Crystal  Case  Theory  Remark  ΔE of ligand uptake [eV]
Cl-terminated m-HfO₂(1̄11) (9.2 Cl nm⁻²)  reaction Hf(OH)3* + Cl* + H2O(g) → Hf(OH)4* + HCl(g) at a top Hf atom (originally bonded to 4 O and 3 Cl), 1.31 nm² cell  r²SCAN+rVV10  not checked against measurements; a state may be metastable; includes the strain of a crowded layer; may include a rearrangement of the surface  0.05
β-ZrF4(100) with one added ZrF4 unit  reaction ZrI2* + F* + HI(g) → ZrI3* + HF(g) at the added Zr atom (originally bonded to 6 F), 1.54 nm² cell  ωB97M-V//r²SCAN+rVV10  not checked against measurements  0.45
(110) facet of NiF₂  reaction Ni* + F* + HNMe2(g) → Ni(NMe2)* + HF(g) at a top Ni atom (originally bonded to 5 F), 1.20 nm² cell  RPBE//r²SCAN+rVV10  not checked against measurements  1.59
(101) facet of ZnF₂  reaction Zn* + F* + Al(CH3)3(g) → Zn(CH3)* + AlF(CH3)2(g) at a top Zn atom (originally bonded to 5 F), 1.32 nm² cell  rev-vdW-DF2//r²SCAN+rVV10  not checked against measurements  -0.30
surface-fluorinated monoclinic HfO₂(1̄11) (F coverage: 18.3 atoms/nm²)  reaction HfCl3* + F* + HCl(g) → HfCl4* + HF(g) at a top Hf atom (originally bonded to 6 F; already out on the surface, 6.3 Å from its lattice site), in a rebuilt form of the surface, 1.31 nm² cell  rev-vdW-DF2//r²SCAN+rVV10  not checked against measurements; a state may be metastable; includes a rearrangement of the surface; the surface has many rebuilt forms, and lower ones may exist; the surface is metastable, as it has a lower form  0.58
(100) crystal face of the δ form of ZnCl₂  reaction Zn(SMe2)* + SMe2(g) → Zn(SMe2)2* at a top Zn atom (originally bonded to 4 Cl), 1.82 nm² cell  r²SCAN+rVV10  not checked against measurements; a state may be metastable  -0.31
GaF₃ (011̄2) facet at its site of sixfold coordination  reaction Ga(HCOO)* + F* + HCOOH(g) → Ga(HCOO)2* + HF(g) at a top Ga atom (originally bonded to 6 F), 2.01 nm² cell  HSE06-D3(BJ)//r²SCAN+rVV10  not checked against measurements; a state may be metastable  -0.33
(1̄11) facet of HfF₄  reaction Hf* + F* + CH3OH(g) → Hf(OCH3)* + HF(g) at a top Hf atom (originally bonded to 6 F), 1.78 nm² cell  ωB97M-V//r²SCAN+rVV10  not checked against measurements  0.04
GaN(0001) at θ(Cl) = 0.75 ML with respect to top-layer Ga  reaction Ga* + Cl* + iPrOH(g) → Ga(OiPr)* + HCl(g) at a top Ga atom (originally bonded to 3 N and 2 Cl), 1.05 nm² cell  ωB97M-V//r²SCAN+rVV10  not checked against measurements; the polar slab has an unscreened field  0.34
(101̄4) facet of NiCl₂  reaction Ni(CH3COO)* + Cl* + CH3COOH(g) → Ni(CH3COO)2* + HCl(g) at a top Ni atom (originally bonded to 5 Cl), 1.44 nm² cell  ωB97M-V//r²SCAN+rVV10  not checked against measurements  0.13
fluorinated bixbyite In2O3(111), with 3.4 F per nm²  reaction In(CH3COO)2* + F* + CH3COOH(g) → In(CH3COO)3* + HF(g) at a top In atom (originally bonded to 3 O and 3 F), 1.78 nm² cell  ωB97M-V//r²SCAN+rVV10  not checked against measurements; a state may be metastable  -0.21
fluorinated α-Al2O3(0001), with 10.2 F per nm²  reaction Al(N2H4)* + N2H4(g) → Al(N2H4)2* at a top Al atom (originally bonded to 3 F and 3 O), in a rebuilt form of the surface, 1.37 nm² cell  RPBE//r²SCAN+rVV10  not checked against measurements; a state may be metastable; the surface has many rebuilt forms, and lower ones may exist  -0.66